Simulation summary

solid Ta(hmds)(CH2tBu)2(C3H9NSi) (CH2tBu has SMILES CC(C)(C)[CH2-], C3H9NSi has SMILES C[Si](C)(C)[N-2]), crystal of discrete molecules packed in P-1, 4 f.u. in the primitive cell by rev-vdW-DF2 → density 1.386 g/cm³
amorphous gallium tin zinc oxide with Ga:Sn:Zn = 1:2:4 by DFT (r2SCAN) (remark: a learned potential made the glass; this method missed its lab check) → density 5.86 g/cm³
Al-doped ferroelectric ZrO2 (Pca21, 12.5% cation substitution, 3.12% of O sites vacant for charge compensation) with dopants filling adjacent (001) cation planes one after another, variable-cell relaxation to zero stress, Zr28Al4O62 supercell by r2SCAN+rVV10 (remark: the polar phase is strongly distorted) → density 5.684 g/cm³, effective polar phonon frequency 288 cm-1
NiSi (space group Pnma), randomly distributed Cu_Ni substitutional defects, 6.2 defects per 100 lattice sites, i.e. 12% of the Ni sublattice by DFT (PBEsol) → density 6.07 g/cm³, volume change from the perfect crystal with as many sites (uncertain by 0.5 points or more) 1.0 %
Y/H co-substituted polar orthorhombic HfO2, Y at 3.12% of the cation sublattice and H at 1.56% of the anion sublattice, fully relaxed, single Hf31YO63H SQS by r2SCAN+rVV10 → density 10.352 g/cm³, effective polar phonon frequency 314 cm-1
m-phase HfO2 (P21/c) with a tin content of 6.25% of all cations, epitaxially strained to the (001) plane of the polar phase at 0% biaxial strain, in its own lowest-energy orientation, single Hf30Sn2O64 SQS by r2SCAN+rVV10 → density 10.088 g/cm³, effective polar phonon frequency 346 cm-1
Mo(F6-acac)3 in the solid state, crystal of discrete molecules packed in P-3, 6 f.u. in the primitive cell by rev-vdW-DF2 → density 2.153 g/cm³, lattice constant a 18.282 Å, lattice constant c 11.462 Å
La-doped tetragonal (P42/nmc) Hf0.25Zr0.75O2 with La on 6.25% of cation sites and compensating vacancies on 1.56% of O sites, fully relaxed, single Zr23Hf7La2O63 SQS by r2SCAN+rVV10 → density 7.046 g/cm³, effective polar phonon frequency 165 cm-1
solid Ti(C11H19N2)3(C4H6N3) (C11H19N2 has SMILES CC(C)(C)c1cc(C(C)(C)C)[n-]n1, C4H6N3 has SMILES Cc1n[n-]c(C)n1), molecular crystal, space group P21/c, 4 formula units per primitive cell, an ordered model of a disordered crystal by rev-vdW-DF2 → density 1.170 g/cm³, lattice constant along the unique axis 36.167 Å
Tb-doped tetragonal (P42/nmc) Hf0.5Zr0.5O2 with Tb on 18.8% of cation sites and compensating vacancies on 4.69% of O sites, fully relaxed, single Hf13Zr13Tb6O61 SQS by r2SCAN+rVV10 (remark: the tetragonal cell is distorted, and is tetragonal only on average; nearer to cubic than to tetragonal) → density 8.296 g/cm³, effective polar phonon frequency 252 cm-1
Mo (space group Im-3m), randomly placed Zn atoms on Mo sites, 12.0 per 100 lattice sites by DFT (PBEsol) → density 10.2 g/cm³, volume change from the perfect crystal with as many sites (uncertain by 0.5 points or more) -1.2 %
solid Ti(C6H6NO)2(OtBu)2 (C6H6NO has SMILES [O-]Cc1ccccn1), crystal of discrete molecules packed in P21/c, 8 f.u. in the primitive cell by rev-vdW-DF2 → density 1.263 g/cm³, lattice constant along the unique axis 17.659 Å
solid Co(tmeda)(C4H14NSi2)2 (C4H14NSi2 has SMILES C[SiH](C)[N-][SiH](C)C), crystal of discrete molecules packed in P21/c, 4 f.u. in the primitive cell by rev-vdW-DF2 → density 1.173 g/cm³, lattice constant along the unique axis 17.824 Å